First-principles data

| formula | space group | case | method | remark | result |
|---|---|---|---|---|---|
| monoclinic AsIn3PSb | Cm, no. 8 | - | PET-OMat-S (machine-learned potential) | - | θD^el 230.0 K |
| tetragonal Cu4Zn5 | I4/mmm, no. 139 | at 12 GPa | HSEsol | - | theoretical band gap 0.0 eV |
| cubic CdF6Sn | Fm-3m, no. 225 | - | MS1 | - | ΔHf -2.4 eV atom⁻¹ |
| orthorhombic Ba2GeMn4Pb3 | Amm2, no. 38 | - | MACE-MPA-0 (machine-learned potential) | not the ground state | bulk modulus B 41 GPa |